At the PBE0@PBE level, a sheet of WTe₂ shows a calculated electronic band gap of 2.10 eV. According to optB88-vdW, InGaSeTe in P-3m1 (ε_biax = +1% in the (0001) plane) has a cell volume per atom of 31.9 Å³/atom. At the PBE level, zinc-blende InP in F-43m (-4.5% biaxial strain in the (001) plane) shows a lowest Γ-point phonon frequency excluding acoustic modes (imaginary reported as negative) of 294.3 cm⁻¹. At the PBE level, MgZnO2 in P-4m2 (+1.5% biaxial strain in the (001) plane) (remark: without LO-TO splitting) shows a highest phonon wavenumber at q = 0 (without LO–TO splitting) of 515 cm⁻¹. At the LAK level, LaLuAl₂O₆ in R32 shows a cell volume per atom of 10.7 Å³/atom. According to GLLB-SC, Li₈PbO₆ in R-3 (+2.25% shear, axes [1-100] and [0001]) (remark: doubtful) has a directionally averaged hole effective mass (harmonic mean) of 1.984 m0. According to GFN1-xTB (tight binding), ZrMoS₄ in P-6m2 (ε_biax = -1.6% in the (0001) plane) (remark: doubtful: it relaxed to a cell whose proportions differ from the given one's by over 8%) has a cell volume per atom of 19.0 Å³/atom. At the PET-OMat-S (machine-learned potential) level, ordered Al₀.₂₅In₀.₇₅As in P-43m shows a cell volume per atom of 28.0 Å³/atom. According to PBEsol, CaZn₂P₂ in P-3m1 (-2% [0001] uniaxial strain) (remark: doubtful) has a mean clamped-ion dielectric constant of 11.46 and a n_avg (long-wavelength limit, mean over directions) of 3.386. According to PBE+D3(BJ), TaSnS₃Se in P3m1 (at the lattice parameters of VSnS₃Se) has a mean density of states in a window of roughly ±0.2 eV centred on E_F of 0.344 states/eV per atom. According to LDA, Pb₂ZrSnO₆ in R3m (remark: without LO-TO splitting) has a highest phonon wavenumber at q = 0 (without LO–TO splitting) of 799 cm⁻¹. According to MACE-MPA-0 (machine-learned potential), MnTiAsBi in P3m1 has an elastic stiffness coefficient c44 of 68.78 GPa, a ν_H of 0.245, a longitudinal sound velocity v_l (polycrystalline) of 3.938 km/s, a shear sound speed (polycrystalline) of 2.289 km/s and a Debye temperature (elastic) of 278.2 K.